When interstitial O near the a-Al2O3/a-InGa3Zn2O8 interface (0.2 Å inside a-InGa3Zn2O8 from interface 1, coordinated by 1 O (q = +2) or by 2 Ga and 2 Zn (q = -2)) is calculated with HISS (remark: one site in one model; the defect moves or rebonds away from this site; its depth differs with its charge; the same calculation in HSE06 missed its lab check), the E(0/-2) − EV, with EV of amorphous InGa3Zn2O8 is 2.51 eV.
We ran r2SCAN meta-GGA on substitutional nitrogen (N_O) near the interface in an amorphous HfO2-on-InGa3Zn2O8 stack, both layers amorphous (1.5 Å deep in the a-InGa3Zn2O8 layer measured from interface 1, bonded to 2 Ga and 1 Hf) (remark: one site in one model; the glass itself may hold the carrier; includes a wider rearrangement of the stack; not converged with the cell's size; its depth differs with its charge; the same calculation in HSE06 missed its lab check) and found that its E(+5/+4) − EV, with EV of amorphous InGa3Zn2O8 is 1.37 eV.